First-principles data

Compound, System, Method, Remark, "Mean distance from N to 3 Ge neighbours (for the other of the defect's two N, 64-site cell, one k-point) [Å]", "Mean distance from N to 3 Ge neighbours (for one of the defect's two N, 64-site cell, one k-point) [Å]"
Ge, "N_Ge–N_Ge complex, D3d-symmetric configuration, charge 0, lattice fixed at experiment", GGA-PBEsol, the cell may be too small, 1.934, 1.934